Calculated properties

Zr4SnC2Se [P-6m2, #187]; PET-MAD-S 1.6 (machine-learned potential); incompressibility: 126 GPa